DFT results

According to B2GP-PLYP-D3(BJ)//ωB97X-D3(BJ), the gas-phase ion-pair formation e⁻ + AsH2(OH) → AsH(OH)⁺ + H⁻ + e⁻ (remark: not checked against measurements) has a minimum energy thermochemically required for the reaction at 0 K of 10.60 eV.
According to PBEsol, the band of the symmetric Si-N stretch of NH bonded to two Si (mixed with the rock of CH3 bonded to Si; symmetric Si-C stretch of CH3 bonded to Si; one mode per cell) at the reacting site after the step N-H* + SiMe2(NMe2)2 → N-SiMe2(NMe2)* + HNMe2 on NH2/NH-terminated β-Si3N4(0001) (6.0 NH2 nm⁻², 6.0 NH nm⁻²) (1.5 nm² cell) (remark: the product may have lower forms) has an average bond length for the stretching mode of 1.727 Å.
According to RPBE//r2SCAN+rVV10, the etch step (*O)2SiF2 + Cl2(g) → (*O)SiClF2 + *OCl (Cl2 breaking the Si-O back bond) on OH-terminated α-quartz SiO2(0001) (geminal silanols, 9.7 OH/nm²) (1.44 nm² cell) (remark: not checked against measurements; a ligand bridges two atoms, which the equation doesn't show) has a product energy relative to the separated reactants of 2.81 eV.
At the PBEsol on r2SCAN geometries level, Cu hopping between interstitial positions in trigonal V2N (space group #162) (remark: not checked against measurements) shows an E_m in the (001) plane of 1.08 eV, a barrier to long-range 3D migration of 2.14 eV and a dissolution energy of Cu at the rate-limiting saddle point (reference: bulk copper) of 6.00 eV.
At the r2SCAN+rVV10 level, the layered Ruddlesden-Popper perovskite Ba3Sn2O7 (stress-free, space group I4/mmm) (remark: not checked against measurements) shows an effective number of neighbours coordinating tin of 6, a Δr_max(Sn) from the ideal site of 0.01 Å and a Δr_max(O) from the ideal site of 0.02 Å.
At the r²SCAN level, an In atom (bonded to 6 O; 2.15 Å from the defect) at an O vacancy (charge +2; the missing O was bonded to 2 In, 1 Ga and 1 Zn; nearest metals In at 2.2 Å, Ga at 2.3 Å, In at 2.3 Å, Zn at 2.9 Å and Zn at 3.4 Å) in amorphous In-Ga-Zn-O (In:Ga:Zn = 2:1:3) (remark: not checked against measurements; a learned potential made the glass; includes a lasting rearrangement of the glass; without the cell's charged background, about 0.2 eV higher per unit of positive charge; with the core hole its sign may differ) shows an initial-state indium 1s core-electron binding energy minus its mean value in the film without defects of -0.14 eV and an initial-state In 1s core-level binding energy shift relative to the same atom in the defect-free structure of -0.34 eV.
At the HSE06 + Boltzmann transport with a constant mean free path level, L12 ScPd3 (space group #221) (r2SCAN structure) (remark: the same calculation in r2SCAN missed its lab check) shows a single-band carrier concentration at 295 K from the absolute value of the mean R_H of 4.57 ×10²² cm⁻³ and a Hall mobility at 295 K normalized to a 1 nm mean free path of 0.913 cm²/(V s).
At the RPBE//rev-vdW-DF2 level, the reaction 27/2 NiSi(s) + NiCp(NO)(g) → 29/4 Ni2Si(s) + 1/4 Si3N4(s) + 1/2 SiO2(s) + 5 SiC(s) + 5/2 H2(g) (remark: this method missed its lab check, putting depositions too far uphill) shows an electronic contribution to the reaction energy of -5.87 eV, a free energy change of the reaction at 200 °C, 1 bar of each gas of -6.66 eV, a free energy change of the reaction at 300 °C, 1 bar of each gas of -6.74 eV and a free energy change of the reaction at 400 °C, 1 bar of each gas of -6.80 eV.
At the r²SCAN level, the [1-10] symmetric tilt grain boundary Σ17(334) of fcc copper (remark: this method missed its lab check; a lower structure may exist; may depend on the cell's size) shows a GBE of 0.61 J/m2 and an excess volume per unit interface area of 0.07 Å.
According to r2SCAN + transition-state theory, V_O in amorphous In-Ga-O (In:Ga = 3:1 at. ratio) (180-atom sample no. 6) (remark: a learned potential made the glass; not checked against measurements; corrected for the glass's own relaxation) has a log D (base 10, D in cm²/s) at 300 °C with E_F pinned at the CBM and trapping in the 0 charge state of -11.6.
According to HSE06, the point defect Ta_i in 4H-SiC (net spin 0 μB at charge +3 and 1 μB at charge +2) (remark: such values missed their lab check) has a Franck–Condon shift d_FC in charge state +3, from the geometry of charge state +2 of 0.42 eV, a S_HR in charge state +3, from the geometry of charge state +2 of 12, an effective phonon energy at charge +3, +3/+2 configuration coordinate of 29 meV, a Franck–Condon shift d_FC in charge state +2, from the geometry of charge state +3 of 0.45 eV, a S_HR in charge state +2, from the geometry of charge state +3 of 13 and an effective phonon energy at charge +2, +3/+2 configuration coordinate of 29 meV.
According to rev-vdW-DF2, the reaction SiF2CH3* → CH3* + SiF2* on Si-terminated IrSi(011) (axes b < a < c) (remark: this method missed its lab check) has an activation barrier relative to the adsorbed reactant of 0.66 eV.
According to PBEsol, wurtzite-type AlN with calcium substituted on 16.7% and silicon on 16.7% of the cation sites ((0001) film at 0% biaxial strain, one quasi-random Al32Ca8Si8N48 cell) (remark: the same calculation in r2SCAN+rVV10 missed its lab check) has an ε_xx^∞ (x ⊥ c) of 4.90 and an ε_∞,∥ of 5.04.
According to LAK with a full core hole on r2SCAN geometries, an O atom (neighbours Ga at 1.83 Å (which has 4 O), Ga at 1.87 Å (4 O), In at 2.30 Å (6 O)) in amorphous In-Ga-Zn oxide (In:Ga:Zn = 1:3:2) (defect-free, quenched sample 3, 1 eV broadening, energy scale calibrated to ZnO's measured peak) (remark: not checked against measurements; a learned potential made the glass) has a maximum cross-section σ_max of the 1st of 3 O K-edge absorption peaks of 1.09 Mb, a peak absorption cross section at the oxygen K edge (2nd peak out of 3) of 1.07 Mb and an O K-edge XANES peak cross-section (peak 3 of 3) of 0.62 Mb.
According to scalar-relativistic r2SCAN, a single gas-phase pair of neutral V and Re atoms (lowest electronic state found, relative to the separate atoms) (remark: not checked against measurements; r2SCAN's free V atom has a configuration that isn't the lowest in CCSD(T); lacks spin-orbit coupling, which matters here) has an interatomic potential at 1.6 Å of -0.975 eV and an interatomic potential at 1.8 Å of -3.119 eV.
At the HSE06 ΔSCF on r2SCAN geometries level, F on O's site next to In on Hf's site in monoclinic HfO2 (space group P21/c) (charge 0, on the O site with 3 Hf at 2.04 to 2.14 Å, atom: Hf with 6 O at 2.05 to 2.19 Å and 1 F at 2.15 Å, 2.1 Å from the defect) (remark: such values missed their lab check, which had only other elements; the frozen core may make Hf's shifts 10 to 20% too large) shows a Hf 4f binding energy shift with respect to the pristine bulk of 0.34 eV.
According to r2SCAN+rVV10 on rescaled rev-vdW-DF2 geometries, substitutional Zn at a lattice site 0.8 Å below the stepped Ru(10-15) surface (remark: the same calculation in rev-vdW-DF2 missed its lab check on pure metals) has a substitution energy of Zn for Ru relative to bulk Zn and bulk Ru of -0.68 eV and a segregation energy ΔE_seg referenced to a like site 3.9 Å beneath the surface (negative values favour this site) of -1.02 eV.
According to r²SCAN, ZB GaN containing 4.17% magnesium and 4.17% hafnium (cation basis) (stress-free, one quasi-random Ga44Mg2Hf2N48 cell) (remark: not checked against measurements) has a unit-cell edge length a of 4.526 Å.
At the HSE06-D3(BJ)//r2SCAN+rVV10 level, the reaction H* + H* → H2(g) (recombinative desorption) at neighbouring atoms of two dimers in one row (Ge-H and Ge-H) on H-covered Si(001)-2×1, with its top layer of Ge (2.36 nm² cell) (remark: not checked against measurements) shows a reaction energy ΔE_r to the isolated products of 1.78 eV, a reaction energy with products still adsorbed of 1.70 eV and a desorption energy of the volatile product of 0.08 eV.
According to HSE06 ΔSCF on r2SCAN geometries, an O atom (neighbours In at 2.06 Å (which has 5 O), In at 2.14 Å (5 O), In at 2.19 Å (6 O); 3.16 Å from the defect) at an O vacancy (charge 0; the missing O was bonded to 3 In and 1 Zn; nearest metals In at 2.0 Å, In at 2.4 Å, Zn at 2.6 Å, In at 2.8 Å and Zn at 3.4 Å) in amorphous In-Zn oxide (In:Zn = 1:1) (remark: not checked against measurements; a learned potential made the glass) has a ΔE_B(O 1s) with respect to the pristine-film O average of -0.45 eV.
According to LDA, aluminum and scandium co-doped monoclinic Hf0.5Zr0.5O2 (P21/c) on 6.25% and 6.25% of cation sites respectively, with 3.12% of O sites vacant for charge compensation (stress-free, one quasi-random Hf14Zr14Al2Sc2O62 cell) (remark: not checked against measurements) has a mean optical dielectric constant of 5.00.
According to HSE06 on r2SCAN+rVV10 geometries, polar o-Hf0.5Zr0.5O2 with 6.25% of the cations replaced by Al and 1.56% of the O sites left vacant as compensation (clamped to the polar phase's (111) plane at +3% biaxial strain, in its own lowest orientation, one quasi-random Hf15Zr15Al2O63 cell) (remark: not checked against measurements; the best-oriented polar phase is strongly distorted) has a theoretical E_g (counting any defect levels) of 5.18 eV.
According to RPBE + defect scattering theory, interstitial Al in PtAl2 (space group Fm-3m) (remark: not checked against measurements) has a residual resistivity per atomic percent in the dilute limit of 2.90 μΩ cm per at.%.
According to rev-vdW-DF2, OH/Mo(321) (1.11 nm² cell) has a Φ at 0.9 adsorbates per nm² of 4.33 eV, an average net Bader charge on each adsorbate at 0.9 nm^-2 of -0.61 e, a Φ at 3.6 adsorbates per nm² of 3.89 eV, an average net Bader charge on each adsorbate at 3.6 nm^-2 of -0.60 e, a Φ at 5.4 adsorbates per nm² of 3.45 eV and an average net Bader charge on each adsorbate at 5.4 nm^-2 of -0.59 e.